First-principles data

crystal, symmetry, case, theory, remark, result
Yb3SiO, Pnma, (021) surface, r2SCAN+rVV10, -, workfunction 3.27 eV
BaCuAs, P63/mmc, (10-12) surface, r2SCAN meta-GGA, -, surface energy 0.65 J m⁻²
"TiN: the TiN(001) surface with 2 O and 1 H added, and 1 N removed, structure 94483c", -, -, our DFT code (PBEsol), -, E_rel (start = 0) -0.55 eV
"C in 400 nm of Ga20In16N36, doped to 1e17 cm⁻³", -, -, VASP (HSE06 on PBE+U geometries), -, Et − Ev 0.9187 eV; log10 of the Shockley–Read–Hall lifetime -8.61 s; log10(J_dark) -13.6 A/cm²
Dy3ScV4O16, P-4m2, -, DFT (PBEsol), -, crystal density 5.39 g/cm3
TlBiO2Cl2, Pmma, no spin, optB86b-vdW, -, formation energy from the elements -1.05 eV/atom
slab of platinum on iridium on ruthenium (0001) strained by −1.5% and held at 10 Pa and 25 °C, -, -, VASP (RPBE), counted from water less hydrogen, energy of adsorbed oxygen 2.11 eV
vacancy-ordered double perovskite Br6Cs2Sn, Fm-3m, -, r2SCAN+rVV10, -, formation energy from the elements -1.46 eV/atom